We ran MACE-MPA-0 (machine-learned potential) on Zn3PdPt2Zr3 [P-62m] and found that its energy of formation is -0.77 eV per atom. When an Al2CuRu(110) slab [Fm-3m] (6.3-Å-thick slab) is calculated with vdW-DF-C09 (remark: doubtful: it includes the strain energy of another functional's geometry), the surface energy is 1.93 J/m².